Simulation summary

When Re on Ti's site in tetragonal SrTiO3 [I4/mcm] (charge +1, spin 1, about C1 symmetry, nucleus: O with 1 Re at 1.91 Å, 1 Ti at 2.07 Å and 2 Sr at 2.71 to 2.72 Å, 1.91 Å from the atom with the most spin, mean of 2 alike) is calculated with PBEsol on HSE06 geometries (remark: some of the distortion may be the host's own; the sign means little, as η is near 1), the nuclear quadrupole coupling constant of ¹⁷O is 1.70 MHz.